{"compound": "copper aluminum telluride", "space_group": "P-4m2", "system": "hydrogen interstitial defect", "method": "r²SCAN, against HSE06's band edges", "donor level below the CBM [eV]": 1.16, "Hi acceptor level above the VBM [eV]": 0.47, "min(ET − EV, EC − ET) for the deepest defect level [eV]": 0.47}
{"compound": "tetragonal CsPb2Cl5", "space_group": "I4/mcm", "system": "Tl on Pb's site", "method": "r²SCAN+rVV10, against HSE06's band edges", "donor level below the CBM [eV]": 3.55, "dopant acceptor level above the valence band maximum [eV]": 1.25, "min(ET − EV, EC − ET) for the deepest defect level [eV]": 1.25}
{"compound": "CdRh2S4", "space_group": "Fd-3m", "system": "hydrogen interstitial defect", "method": "r²SCAN, against HSE06's band edges", "donor level below the CBM [eV]": 0.67, "Hi acceptor level above the VBM [eV]": 1.64, "min(ET − EV, EC − ET) for the deepest defect level [eV]": 0.67}
{"compound": "Na2O2", "space_group": "P63/mmc", "system": "interstitial H", "method": "r²SCAN, against HSE06's band edges", "donor level below the CBM [eV]": 3.90, "Hi acceptor level above the VBM [eV]": 1.29, "min(ET − EV, EC − ET) for the deepest defect level [eV]": 1.29}
{"compound": "antimony(III) selenide", "space_group": "P2_1/c", "system": "hydrogen interstitial defect", "method": "r²SCAN+rVV10, against HSE06's band edges", "donor level below the CBM [eV]": 0.36, "Hi acceptor level above the VBM [eV]": 1.11, "min(ET − EV, EC − ET) for the deepest defect level [eV]": 0.36}
{"compound": "Al5As4P", "space_group": "Cmc21", "system": "Be on Al's site", "method": "r²SCAN, against HSE06's band edges", "donor level below the CBM [eV]": 2.44}
{"compound": "NaSr4N2I3", "space_group": "R-3m", "system": "Te on I's site", "method": "r²SCAN+rVV10, against HSE06's band edges", "donor level below the CBM [eV]": 2.15, "acceptor ionization energy [eV]": 0.63, "min(ET − EV, EC − ET) for the deepest defect level [eV]": 0.63}
{"compound": "Li5NBr2", "space_group": "Immm", "system": "hydrogen interstitial defect", "method": "r²SCAN, against HSE06's band edges", "donor level below the CBM [eV]": 0.62, "acceptor ionization energy [eV]": 2.71, "min(ET − EV, EC − ET) for the deepest defect level [eV]": 0.62}
{"compound": "ZnIr2Se4", "space_group": "Fd-3m", "system": "hydrogen interstitial defect", "method": "r²SCAN, against HSE06's band edges", "donor level below the CBM [eV]": 0.85, "acceptor ionization energy [eV]": 0.79, "min(ET − EV, EC − ET) for the deepest defect level [eV]": 0.79}
{"compound": "B3 beryllium telluride", "system": "hydrogen interstitial defect", "method": "r²SCAN, against HSE06's band edges", "donor level below the CBM [eV]": 1.76, "Hi acceptor level above the VBM [eV]": 0.94, "min(ET − EV, EC − ET) for the deepest defect level [eV]": 0.94}
{"compound": "rubidium tin bromide", "space_group": "Pna2_1", "system": "hydrogen interstitial defect", "method": "r²SCAN+rVV10, against HSE06's band edges", "donor level below the CBM [eV]": 1.60, "acceptor ionization energy [eV]": 0.11, "min(ET − EV, EC − ET) for the deepest defect level [eV]": 0.11}
{"compound": "gamma-cuprous iodide", "space_group": "F-43m", "system": "hydrogen interstitial defect", "method": "r²SCAN, against HSE06's band edges", "donor level below the CBM [eV]": 2.59, "Hi acceptor level above the VBM [eV]": 1.12, "min(ET − EV, EC − ET) for the deepest defect level [eV]": 1.12}